{"formula": "ScBiSbInO6", "sg": "R3", "case": "at 2 GPa", "xc": "HLE16", "calculated band gap [eV]": 3.7}
{"formula": "AcSBr", "sg": "P4/nmm", "case": "+2.4% uniaxial strain along [001], other dimensions held", "xc": "DFT (PBEsol)", "calculated band gap [eV]": 3.0}
{"formula": "VCo", "sg": "Pm-3m", "xc": "optB86b-vdW", "density of states within about 0.2 eV of the Fermi level [states/eV per atom]": 1.108, "mean Fermi velocity [10⁵ m/s]": 2.593, "spin polarisation near the Fermi level [%]": 66.70, "largest spin moment on one atom [μB]": 1.177}
{"formula": "BeGeN2", "sg": "I-42d", "xc": "DFT-LDA", "bulk modulus [GPa]": 213}
{"formula": "potassium magnesium antimonide (KMg₄Sb₃)", "sg": "R3̄m", "xc": "hybrid DFT (HSE06)", "volume [Å³/atom]": 31}
{"formula": "hafnium zirconium titanium silicide (Hf₂ZrTiSi₂)", "sg": "Fmm2", "xc": "optB86b-vdW", "density of states within about 0.2 eV of the Fermi level [states/eV per atom]": 0.489}
{"formula": "BaCdPt₂In intermetallic", "sg": "F222", "xc": "DFT (PBEsol)", "density [g/cm³]": 10.76, "mean distance to the nearest neighbour [Å]": 2.838, "mean distance from Cd to its 4 nearest neighbours [Å]": 2.766}
{"formula": "Y₂Ga intermetallic", "sg": "I4/mcm", "xc": "optB86b-vdW", "density of states within about 0.2 eV of the Fermi level [states/eV per atom]": 1.481}